Simulation summary

According to ωB97M-V/SMD//B3LYP-D4, the first intermediate in the aqueous cleavage of the B-O bond of BF2-OSi(OH)3 (a cluster model of borosilicate glass) by water (3 further explicit waters, in pure water, associative path; at this point: adduct) has a Wiberg bond order between the central B and the leaving O of 0.82, an IAO partial charge of the central B of 1.04 e and a partial charge on the leaving oxygen from intrinsic atomic orbital analysis of -0.92 e. According to ωB97M-V/SMD//B3LYP-D4, the first transition state in the aqueous cleavage of the B-O bond of [B(OH)F2-OSiH3]⁻ (a cluster model of borosilicate glass) by HF with H3O⁺ (3 further explicit waters, etchant at 1 mol/L, its parts already together, dissociative path; at this point: B-O breaks and 2 H transfers) has a Wiberg bond order between the central B and the leaving O of 0.16, an IAO partial charge of the central B of 1.09 e and a partial charge on the leaving oxygen from intrinsic atomic orbital analysis of -0.85 e. At the ωB97M-V/SMD//B3LYP-D4 level, the second transition state in the aqueous cleavage of the B-O bond of B(OH)F-OSi(OH)3 (a cluster model of borosilicate glass) by HF with H3O⁺ (3 further explicit waters, etchant at 1 mol/L, its parts already together, associative path; at this point: H transfer) shows a Wiberg bond order between the central B and the leaving O of 0.62, an IAO partial charge of the central B of 1.04 e and a partial charge on the leaving oxygen from intrinsic atomic orbital analysis of -0.82 e. At the ωB97M-V/SMD//B3LYP-D4 level, the intermediate in the aqueous cleavage of the B-O bond of [B(OH)F2-OSiH3]⁻ (a cluster model of borosilicate glass) by H3PO4 (3 further explicit waters, etchant at 1 mol/L, dissociative path; at this point: with the bond broken and nothing in its place) shows a Wiberg bond order between the central B and the leaving O of 0.08, an IAO partial charge of the central B of 1.10 e and a partial charge on the leaving oxygen from intrinsic atomic orbital analysis of -0.88 e. At the ωB97M-V/SMD//B3LYP-D4 level, the intermediate in the aqueous cleavage of the B-O bond of BF2-OSi(OH)3 (a cluster model of borosilicate glass) by HF (3 further explicit waters, etchant at 1 mol/L, associative path; at this point: adduct) shows a Wiberg bond order between the central B and the leaving O of 0.79, an IAO partial charge of the central B of 1.07 e and a partial charge on the leaving oxygen from intrinsic atomic orbital analysis of -0.92 e. At the ωB97M-V/SMD//B3LYP-D4 level, the first transition state in the aqueous cleavage of the B-O bond of B(OH)2-OSi(OH)3 (a cluster model of borosilicate glass) by H2PO4⁻ (3 further explicit waters, etchant at 1 mol/L, associative path; at this point: B-O forms) shows a Wiberg bond order between the central B and the leaving O of 0.89, an IAO partial charge of the central B of 0.90 e, a partial charge on the leaving oxygen from intrinsic atomic orbital analysis of -0.89 e and a Wiberg bond index of the forming B–O bond of 0.29. At the ωB97M-V/SMD//B3LYP-D4 level, the first intermediate in the aqueous cleavage of the B-O bond of B(OH)2-OSi(OH)3 (a cluster model of borosilicate glass) by acid hydrolysis with H3O⁺ (3 further explicit waters, etchant at 1 mol/L, associative path; at this point: adduct) shows a Wiberg bond order between the central B and the leaving O of 0.82, an IAO partial charge of the central B of 0.93 e and a partial charge on the leaving oxygen from intrinsic atomic orbital analysis of -0.89 e. According to ωB97M-V/SMD//B3LYP-D4, the third transition state in the aqueous cleavage of the B-O bond of B(OH)2-OSi(OH)3 (a cluster model of borosilicate glass) by water (helped by acetic acid) (3 further explicit waters, etchant at 1 mol/L, associative path; at this point: B-O breaks) has a Wiberg bond order between the central B and the leaving O of 0.39, an IAO partial charge of the central B of 0.90 e and a partial charge on the leaving oxygen from intrinsic atomic orbital analysis of -0.80 e. At the ωB97M-V/SMD//B3LYP-D4 level, the first transition state in the aqueous cleavage of the B-O bond of B(OH)2-OSi(OH)3 (a cluster model of borosilicate glass) by OH⁻ with N(CH3)4⁺ (3 further explicit waters, etchant at 1 mol/L, its parts already together, associative path; at this point: B-O forms and H transfer) shows a Wiberg bond order between the central B and the leaving O of 0.90, an IAO partial charge of the central B of 0.90 e, a partial charge on the leaving oxygen from intrinsic atomic orbital analysis of -0.89 e and a Wiberg bond index of the forming B–O bond of 0.32. According to ωB97M-V/SMD//B3LYP-D4, the first intermediate in the aqueous cleavage of the B-O bond of B(OH)2-OB(OH)2 (a cluster model of B2O3) by HF with H3O⁺ (3 further explicit waters, etchant at 1 mol/L, its parts already together, associative path; at this point: adduct) has a Wiberg bond order between the central B and the leaving O of 0.79, an IAO partial charge of the central B of 0.99 e, a partial charge on the leaving oxygen from intrinsic atomic orbital analysis of -0.74 e and a WBI of the newly formed B–F bond of 0.74.